Relaxed structures from a DFT study of SiH2I adsorbed on Ni/Si-terminated NiSi(111) precovered with 8.6 CO per nm²

They can include metastable forms and reference structures, such as a clean host or a free molecule. Learned potentials proposed many of the starting structures, and made any amorphous part.

A slab (C10H2INi42O10Si49), relaxed in rev-vdW-DF2 with the first 51 atoms held:
114
Lattice="12.2077 0 0 -3.6401 9.4845 0 0 0 25" pbc="T T F"
Si 10.925 0.632 6
Si 5.643 3.794 6
Si 0.36 6.955 6
Ni 10.224 2.833 6.214
Ni 4.942 5.995 6.214
Ni -0.341 9.156 6.214
Si 5.426 0.475 6.349
Si 0.144 3.637 6.349
Si 7.069 6.798 6.349
Si 1.746 1.488 6.425
Si 8.671 4.65 6.425
Si 3.389 7.811 6.425
Ni 3.874 2.291 6.56
Ni -1.409 5.453 6.56
Ni 5.516 8.614 6.56
Si 8.455 1.331 6.774
Si 3.172 4.492 6.774
Si -2.11 7.654 6.774
Ni 6.365 2.25 7.511
Ni 1.083 5.412 7.511
Ni 8.008 8.573 7.511
Ni -0.119 1.743 7.78
Ni 6.806 4.905 7.78
Ni 1.523 8.066 7.78
Si 9.998 2.662 8.517
Si 4.716 5.824 8.517
Si -0.567 8.985 8.517
Ni 2.372 1.702 8.731
Ni 9.297 4.863 8.731
Ni 4.015 8.025 8.731
Si 6.102 0.357 8.942
Si 4.499 2.505 8.866
Si 0.82 3.518 8.942
Si -0.783 5.667 8.866
Si 7.745 6.68 8.942
Si 6.142 8.828 8.866
Ni 8.229 1.16 9.077
Ni 2.947 4.321 9.077
Ni -2.336 7.483 9.077
Si 0.603 0.2 9.291
Si 7.528 3.361 9.291
Si 2.246 6.522 9.291
Ni 10.721 1.119 10.028
Ni 5.438 4.28 10.028
Ni 0.156 7.441 10.028
Ni 4.236 0.612 10.296
Ni -1.046 3.773 10.296
Ni 5.879 6.934 10.296
Si 2.147 1.531 11.033
Si 9.072 4.692 11.033
Si 3.789 7.854 11.033
Ni 6.708 0.551 11.2
Ni 1.451 3.709 11.195
Ni 8.322 6.912 11.263
Si -1.73 7.713 11.336
Si 8.847 1.369 11.392
Si 3.581 4.551 11.373
Si -0.043 5.547 11.426
Ni 7.316 3.159 11.545
Si 6.8 8.734 11.495
Ni 0.36 0.036 11.628
Si 5.214 2.35 11.558
Ni 2.044 6.337 11.661
Si 6.607 5.381 11.844
Si -0.366 2.257 11.867
Si 1.333 8.565 11.854
Ni 9.721 3.157 12.587
Ni -1.943 5.777 12.598
Ni 4.513 6.333 12.597
Ni -0.832 9.435 12.578
Ni 3.288 2.624 12.79
Ni 4.934 9.014 12.83
Si 6.512 0.379 13.546
Si 1.274 3.488 13.506
Si 8.08 6.718 13.587
Si 7.725 3.534 13.817
Si 0.986 0.674 13.856
Si 4.24 4.394 13.876
Ni 0.527 5.69 13.871
Si -1.041 7.477 13.854
Ni 7.459 8.951 13.888
Si 9.488 1.246 13.983
Si 2.657 6.768 13.974
Ni 5.564 2.519 14.158
Ni 6.365 5.334 14.222
Ni 1.032 8.428 14.232
Si 3.759 1.085 14.345
Ni -0.649 2.3 14.267
Si -1.523 4.415 14.273
Si 5.404 7.509 14.443
C 9.691 6.462 14.488
C 8.445 2.338 15.252
C 3.238 5.307 15.276
O 9.888 5.408 15.427
C 2.233 1.011 15.541
C 0.419 5.516 15.647
C 7.951 8.695 15.582
C 5.464 2.445 15.958
C 6.701 5.303 15.983
C 0.967 8.483 16.029
C -0.681 2.354 16.065
H 3.439 9.182 16.236
O 8.388 2.445 16.446
O 3.152 5.084 16.448
Si 4.738 8.503 16.525
O 1.948 1.095 16.69
O 8.269 8.468 16.666
H 9.386 0.085 16.776
O 0.409 5.406 16.792
O 5.413 2.359 17.102
O 7.036 5.286 17.078
O -0.759 2.414 17.207
O 0.899 8.506 17.174
I 4.493 7.283 18.628

A slab (C10H2INi42O10Si49), relaxed in rev-vdW-DF2 with the first 51 atoms held:
114
Lattice="12.2077 0 0 -3.6401 9.4845 0 0 0 25" pbc="T T F"
Si 10.925 0.632 6
Si 5.643 3.794 6
Si 0.36 6.955 6
Ni 10.224 2.833 6.214
Ni 4.942 5.995 6.214
Ni -0.341 9.156 6.214
Si 5.426 0.475 6.349
Si 0.144 3.637 6.349
Si 7.069 6.798 6.349
Si 1.746 1.488 6.425
Si 8.671 4.65 6.425
Si 3.389 7.811 6.425
Ni 3.874 2.291 6.56
Ni -1.409 5.453 6.56
Ni 5.516 8.614 6.56
Si 8.455 1.331 6.774
Si 3.172 4.492 6.774
Si -2.11 7.654 6.774
Ni 6.365 2.25 7.511
Ni 1.083 5.412 7.511
Ni 8.008 8.573 7.511
Ni -0.119 1.743 7.78
Ni 6.806 4.905 7.78
Ni 1.523 8.066 7.78
Si 9.998 2.662 8.517
Si 4.716 5.824 8.517
Si -0.567 8.985 8.517
Ni 2.372 1.702 8.731
Ni 9.297 4.863 8.731
Ni 4.015 8.025 8.731
Si 6.102 0.357 8.942
Si 4.499 2.505 8.866
Si 0.82 3.518 8.942
Si -0.783 5.667 8.866
Si 7.745 6.68 8.942
Si 6.142 8.828 8.866
Ni 8.229 1.16 9.077
Ni 2.947 4.321 9.077
Ni -2.336 7.483 9.077
Si 0.603 0.2 9.291
Si 7.528 3.361 9.291
Si 2.246 6.522 9.291
Ni 10.721 1.119 10.028
Ni 5.438 4.28 10.028
Ni 0.156 7.441 10.028
Ni 4.236 0.612 10.296
Ni -1.046 3.773 10.296
Ni 5.879 6.934 10.296
Si 2.147 1.531 11.033
Si 9.072 4.692 11.033
Si 3.789 7.854 11.033
Ni 6.709 0.548 11.209
Ni 1.435 3.722 11.173
Ni 8.326 6.893 11.271
Si 8.848 1.364 11.388
Si 3.569 4.529 11.367
Si -1.712 7.735 11.371
Ni 7.324 3.152 11.534
Si -0.074 5.558 11.467
Si 6.773 8.713 11.464
Ni 0.334 0.012 11.575
Si 5.218 2.355 11.55
Ni 2.028 6.331 11.658
Si 6.583 5.357 11.841
Si -0.339 2.28 11.858
Si 1.299 8.554 11.855
Ni 9.732 3.136 12.578
Ni -1.965 5.853 12.646
Ni 4.485 6.295 12.587
Ni -0.875 9.473 12.631
Ni 3.309 2.637 12.768
Ni 4.928 9.011 12.818
Si 1.323 3.578 13.489
Si 6.536 0.373 13.557
Si 8.07 6.602 13.59
Si 0.555 0.594 13.737
Si 7.724 3.484 13.821
Ni 7.265 8.748 13.848
Si 4.224 4.355 13.892
Ni 0.468 5.752 13.893
Si 9.549 1.238 13.977
Si 2.653 6.707 13.998
Ni 5.585 2.502 14.212
Ni 6.331 5.277 14.225
Si -1.151 7.66 14.236
Ni 1.131 8.407 14.174
Si 3.82 1.086 14.313
Ni -0.6 2.425 14.265
Si -1.552 4.445 14.279
C 9.648 6.412 14.548
Si 5.256 7.457 14.454
C -1.7 9.415 14.729
C 8.515 2.314 15.262
C 3.213 5.237 15.296
O 9.838 5.335 15.472
C 7.781 8.564 15.542
O 2.696 0.785 15.556
C 0.374 5.554 15.67
C -0.43 2.317 16.037
C 5.514 2.431 16.01
C 6.66 5.306 15.985
C 1.087 8.472 15.967
H 3.429 9.259 16.249
O 8.474 2.44 16.453
O 3.096 4.992 16.46
Si 4.671 8.487 16.542
O 8.118 8.384 16.63
H 9.377 0.005 16.811
O 0.39 5.426 16.813
O 6.98 5.311 17.086
O 1.045 8.444 17.115
O -0.29 2.228 17.171
O 5.465 2.338 17.153
I 4.344 7.254 18.625

A slab (C10H2INi42O10Si49), relaxed in rev-vdW-DF2 with the first 51 atoms held:
114
Lattice="12.2077 0 0 -3.6401 9.4845 0 0 0 25" pbc="T T F"
Si 10.925 0.632 6
Si 5.643 3.794 6
Si 0.36 6.955 6
Ni 10.224 2.833 6.214
Ni 4.942 5.995 6.214
Ni -0.341 9.156 6.214
Si 5.426 0.475 6.349
Si 0.144 3.637 6.349
Si 7.069 6.798 6.349
Si 1.746 1.488 6.425
Si 8.671 4.65 6.425
Si 3.389 7.811 6.425
Ni 3.874 2.291 6.56
Ni -1.409 5.453 6.56
Ni 5.516 8.614 6.56
Si 8.455 1.331 6.774
Si 3.172 4.492 6.774
Si -2.11 7.654 6.774
Ni 6.365 2.25 7.511
Ni 1.083 5.412 7.511
Ni 8.008 8.573 7.511
Ni -0.119 1.743 7.78
Ni 6.806 4.905 7.78
Ni 1.523 8.066 7.78
Si 9.998 2.662 8.517
Si 4.716 5.824 8.517
Si -0.567 8.985 8.517
Ni 2.372 1.702 8.731
Ni 9.297 4.863 8.731
Ni 4.015 8.025 8.731
Si 6.102 0.357 8.942
Si 4.499 2.505 8.866
Si 0.82 3.518 8.942
Si -0.783 5.667 8.866
Si 7.745 6.68 8.942
Si 6.142 8.828 8.866
Ni 8.229 1.16 9.077
Ni 2.947 4.321 9.077
Ni -2.336 7.483 9.077
Si 0.603 0.2 9.291
Si 7.528 3.361 9.291
Si 2.246 6.522 9.291
Ni 10.721 1.119 10.028
Ni 5.438 4.28 10.028
Ni 0.156 7.441 10.028
Ni 4.236 0.612 10.296
Ni -1.046 3.773 10.296
Ni 5.879 6.934 10.296
Si 2.147 1.531 11.033
Si 9.072 4.692 11.033
Si 3.789 7.854 11.033
Ni 1.44 3.703 11.207
Ni 6.67 0.586 11.262
Si 8.826 1.389 11.326
Ni 8.346 6.891 11.319
Si 3.575 4.512 11.415
Si -1.706 7.673 11.378
Si 6.85 8.726 11.409
Si 5.14 2.398 11.536
Si -0.036 5.512 11.533
Ni 2.053 6.312 11.524
Ni 0.384 0.011 11.608
Ni 7.271 3.191 11.618
Si 1.329 8.537 11.845
Si -0.314 2.243 11.856
Si 6.549 5.405 11.879
Ni 9.714 3.109 12.565
Ni 4.441 6.315 12.601
Ni 4.961 8.957 12.602
Ni -0.776 9.439 12.555
Ni -1.962 5.737 12.689
Ni 3.279 2.665 12.913
Si 6.424 0.417 13.616
Si 1.219 3.572 13.553
Si 8.28 6.602 13.716
Si 0.963 0.563 13.794
Si 2.395 6.687 13.785
Ni 7.47 8.912 13.818
Si 9.501 1.186 13.858
Ni 5.792 2.651 13.929
Si 7.864 3.768 13.857
Si -1.073 7.571 13.901
Si 4.196 4.407 14.025
Ni -0.65 2.178 14.229
Ni 0.254 5.687 14.164
Si 5.465 7.581 14.249
Ni 1.058 8.495 14.223
Si -1.589 4.289 14.335
Ni 6.293 5.45 14.278
C 8.05 0.136 14.492
Si 3.348 1.057 14.535
C -2.617 7.241 15.104
C 3.189 5.571 15.243
O 4.645 8.554 15.407
C 9.098 4.098 15.53
C 7.385 8.845 15.602
C 6.07 2.34 15.664
C 1.556 8.495 15.943
C -0.715 2.332 16.02
C 0.192 5.628 15.963
C 6.27 5.534 16.08
O -2.599 7.126 16.304
O 3.197 5.792 16.421
O 8.814 4.095 16.682
H 1.067 0.646 16.832
Si 2.525 0.905 16.769
O 6.33 2.12 16.762
O 7.339 8.822 16.752
O 1.991 8.507 17.004
O 0.189 5.6 17.11
O -0.815 2.479 17.155
O 6.225 5.633 17.22
H -0.426 9.269 17.459
I 2.935 2.986 17.992

A slab (C10Ni42O10Si48), relaxed in rev-vdW-DF2 with the first 51 atoms held:
110
Lattice="12.2077 0 0 -3.6401 9.4845 0 0 0 25" pbc="T T F"
Si 10.925 0.632 6
Si 5.643 3.794 6
Si 0.36 6.955 6
Ni 10.224 2.833 6.214
Ni 4.942 5.995 6.214
Ni -0.341 9.156 6.214
Si 5.426 0.475 6.349
Si 0.144 3.637 6.349
Si 7.069 6.798 6.349
Si 1.746 1.488 6.425
Si 8.671 4.65 6.425
Si 3.389 7.811 6.425
Ni 3.874 2.291 6.56
Ni -1.409 5.453 6.56
Ni 5.516 8.614 6.56
Si 8.455 1.331 6.774
Si 3.172 4.492 6.774
Si -2.11 7.654 6.774
Ni 6.365 2.25 7.511
Ni 1.083 5.412 7.511
Ni 8.008 8.573 7.511
Ni -0.119 1.743 7.78
Ni 6.806 4.905 7.78
Ni 1.523 8.066 7.78
Si 9.998 2.662 8.517
Si 4.716 5.824 8.517
Si -0.567 8.985 8.517
Ni 2.372 1.702 8.731
Ni 9.297 4.863 8.731
Ni 4.015 8.025 8.731
Si 6.102 0.357 8.942
Si 4.499 2.505 8.866
Si 0.82 3.518 8.942
Si -0.783 5.667 8.866
Si 7.745 6.68 8.942
Si 6.142 8.828 8.866
Ni 8.229 1.16 9.077
Ni 2.947 4.321 9.077
Ni -2.336 7.483 9.077
Si 0.603 0.2 9.291
Si 7.528 3.361 9.291
Si 2.246 6.522 9.291
Ni 10.721 1.119 10.028
Ni 5.438 4.28 10.028
Ni 0.156 7.441 10.028
Ni 4.236 0.612 10.296
Ni -1.046 3.773 10.296
Ni 5.879 6.934 10.296
Si 2.147 1.531 11.033
Si 9.072 4.692 11.033
Si 3.789 7.854 11.033
Ni 6.711 0.558 11.184
Ni 1.447 3.713 11.197
Ni 8.331 6.913 11.256
Si -1.725 7.713 11.341
Si 8.844 1.371 11.386
Si 3.571 4.549 11.359
Si -0.052 5.55 11.435
Si 5.203 2.357 11.546
Si 6.811 8.72 11.512
Ni 0.366 0.037 11.621
Ni 7.306 3.164 11.572
Ni 2.03 6.34 11.639
Si 6.624 5.395 11.848
Si 1.338 8.57 11.849
Si -0.356 2.256 11.865
Ni 4.526 6.316 12.546
Ni 9.727 3.156 12.588
Ni -1.95 5.789 12.608
Ni -0.828 9.436 12.581
Ni 3.285 2.648 12.799
Ni 4.948 8.979 12.818
Si 6.534 0.388 13.513
Si 1.276 3.497 13.512
Si 8.083 6.744 13.616
Si 0.984 0.628 13.873
Si 9.507 1.224 13.938
Si 7.783 3.528 13.88
Si 4.255 4.424 13.874
Ni 0.559 5.708 13.886
Si -1.024 7.483 13.874
Ni 7.472 8.987 13.892
Si 2.696 6.782 13.963
Ni 5.601 2.538 14.104
Ni 6.378 5.317 14.193
Ni 1.066 8.443 14.22
Si 3.762 1.097 14.339
Ni -0.628 2.288 14.257
Si -1.504 4.412 14.267
C 9.705 6.466 14.501
Si 5.112 7.498 14.55
C 8.467 2.221 15.268
C 3.301 5.336 15.321
O 9.91 5.402 15.429
C 2.245 0.96 15.555
C 7.651 8.696 15.644
C 0.445 5.55 15.66
C 5.487 2.467 15.903
C 6.566 5.397 15.98
C 1.219 8.529 16.009
C -0.651 2.357 16.056
O 8.389 2.197 16.462
O 3.209 5.162 16.495
O 1.97 0.987 16.707
O 0.438 5.456 16.807
O 7.841 8.512 16.764
O 5.428 2.416 17.049
O 6.771 5.444 17.107
O 1.374 8.592 17.143
O -0.703 2.427 17.198
